Simulation summary

compound & case & functional & apparent activation barrier, referenced to the gas-phase reactant [eV] \\
\hline
conversion of adsorbed (CH$_3$)$_3$CNH$_2$ to adsorbed CH$_3$C(CH$_2$)(CH$_3$)NH$_2$ plus adsorbed hydrogen on Ru(0001) covered beforehand by 2.9 TMM per nm² & 1.02 nm² cell, tmm: trimethylenemethane & RPBE//rev-vdW-DF2 & 2.93 \\